First-principles data

Q: What does r2SCAN give for interstitial O next to a vacancy of Si in YSi (space group Cmcm) (remark: not checked against measurements)?
A: The E_f − E_f,min for O sites, Y-rich limit bounded by zero native defect formation energy is 0.00 eV, the E_f − E_f,min for O sites, Si-rich limit bounded by zero native defect formation energy is 2.61 eV and the formation energy above that of the most favorable O site, for chemical potentials at the middle of their allowed range is 0.86 eV.